Computed values

Zr2PdAu in P4/mmm / DFT (PBEsol) / bulk modulus B: 142 GPa